First-principles data

Bi₃SbTe₆ [No. 166], ordering with R-3m symmetry, 0% of pairs unlike / DFT (LDA) (remark: doubtful: it includes the strain energy of another functional's geometry) / total-energy difference E − E(ordered R3m) -0.320 meV per atom
KNa2Au3AsP [Cm], Cm order / hybrid DFT (HSE06) (remark: doubtful: it includes the strain energy of another functional's geometry) / total-energy difference E − E(ordered R3m) 0.426 meV per atom
AISe [No. 1] / hybrid DFT (HSE06) (remark: doubtful: it includes the strain energy of another functional's geometry) / total-energy difference E − E(ordered R3m) -38.46 meV per atom